Simulation summary

Compound	Space group	Case	Theory	Remark	Result	experiment
stannic sulfide	-	sheet, +4% biaxial strain in its plane	DFT-LDA	doubtful	harmonic mean of the directional hole effective masses 1.807 m₀	-
SnGeSi2O8	C2	-	DFT (PBEsol)	-	harmonic mean of the directional hole effective masses 3.362 m₀	-
Sn₃SiC₄	P-43m	-	DFT-LDA	-	harmonic mean of the directional hole effective masses 0.512 m₀	-
Al₂Ga₂P₃As	Pm	-	r2SCAN meta-GGA	-	harmonic mean of the directional hole effective masses 0.325 m₀	-
SnGeSi₁₀	Cm	-2% biaxial strain in the (100) plane	DFT (PBEsol)	doubtful: the gap is so narrow that the bands may be inverted	harmonic mean of the directional hole effective masses 0.206 m₀	-
BeHg₃Zn₂S₆	Cm	-	r2SCAN meta-GGA	-	harmonic mean of the directional hole effective masses 0.353 m₀	-
anatase hafnium(IV) oxide	-	+1% biaxial strain in the (001) plane, other dimensions held	r2SCAN meta-GGA	doubtful	harmonic mean of the directional hole effective masses 1.768 m₀	-
2H-molybdenum(IV) telluride	-	at 0.5 GPa	LDA (VWN)	-	harmonic mean of the directional hole effective masses 1.471 m₀	-
ZrTi₃O₈	C222	+0.5% uniaxial strain along [010]	GFN1-xTB (tight binding)	doubtful	harmonic mean of the directional hole effective masses 3.623 m₀	-
LiFeC2O6	R32	-	PBE+D2	doubtful	harmonic mean of the directional hole effective masses 2.970 m₀	-
Y₃AlO₆	R3	-	DFT (PBE)	doubtful	harmonic mean of the directional hole effective masses 2.250 m₀	-
MgCd₃Zn₄O₈	P3m1	-	DFT (PBEsol)	-	harmonic mean of the directional hole effective masses 0.270 m₀	-
B₂TaNbO₈	I-4m2	+2% uniaxial strain along [110], other dimensions held	DFT (PBEsol)	-	harmonic mean of the directional hole effective masses 1.767 m₀	-
scandium orthoaluminate	Cm	-	DFT (PBEsol)	doubtful	harmonic mean of the directional hole effective masses 8.297 m₀	-
Cd₃Br₄Cl₂	P-1	-1.2% biaxial strain in the (100) plane	r²SCAN+D3(BJ)	doubtful	harmonic mean of the directional hole effective masses 1.203 m₀	-
SnSi₅C₆	P3m1	-	DFT (PBE)	-	harmonic mean of the directional hole effective masses 0.610 m₀	-
B1 magnesium monosulfide	-	-	DFT (PBEsol)	-	harmonic mean of the directional hole effective masses 0.484 m₀; Voigt–Reuss–Hill shear modulus 55.20 GPa; isotropic Young's modulus in the Voigt–Reuss–Hill (VRH) scheme 134.3 GPa; c11 154.4 GPa; c12 41.43 GPa	-
Cd₂MgWO₆	I4/m	-	r2SCAN meta-GGA	-	harmonic mean of the directional hole effective masses 2.615 m₀	-
TiSi2O6	C2/c	-	DFT (PBEsol)	doubtful	harmonic mean of the directional hole effective masses 2.170 m₀	-
LaLuAl₂O₆	I-42m	-1.2% biaxial strain in the (100) plane	DFT (PBEsol)	-	harmonic mean of the directional hole effective masses 1.014 m₀; E_strained − E_unstrained 4.197 meV per atom; mean in-plane stress σ∥ (positive = tensile) -5.545 GPa	-
wurtzite gallium monoarsenide	-	-2.25% uniaxial strain along [11-20], other dimensions held	r2SCAN meta-GGA	-	harmonic mean of the directional hole effective masses 0.154 m₀; E_strained − E_unstrained 5.414 meV per atom; uniaxial tensile stress (negative in compression) -3.415 GPa	unstrained GaAs (phase not stated): hole mass 0.082 m_e (4 K)
KLiTe	P4/nmm	-1.5% biaxial strain in the (001) plane	r²SCAN+D3(BJ)	doubtful	harmonic mean of the directional hole effective masses 0.682 m₀	-
CuInSn₂P₄	I-4	-	SCAN	-	harmonic mean of the directional hole effective masses 0.106 m₀	-
In₆TeSSe₄	Cm	-	PBE+D3(BJ)	-	harmonic mean of the directional hole effective masses 0.259 m₀	-